DFT results

| crystal | symmetry | case | functional | result |
|---|---|---|---|---|
| AlAuTe2 | Ibam | - | r2SCAN + spin-orbit coupling | intrinsic Seebeck coefficient at 600 K with DOS scattering -601 μV K⁻¹; intrinsic Seebeck coefficient at 900 K with DOS scattering -434 μV K⁻¹ |
| LiFeGe2O6 | C2/c | at 300 K | r2SCAN+U | a-axis κph within one 100 nm crystallite 3.2 W m⁻¹ K⁻¹; grain-interior phonon thermal conductivity parallel to b at 100 nm grain size 3.1 W m⁻¹ K⁻¹; c-axis lattice thermal conductivity of a single 100 nm grain 5.8 W m⁻¹ K⁻¹ |
| Ga2CaO4 | Ama2 | - | DFT-r2SCAN | dNN(Ga–O) 1.82 Å; dNN(Ca–O) 2.28 Å |
| OsTb3O7 | Cmcm | - | DFT-r2SCAN | V/N 12.9 Å^3/atom |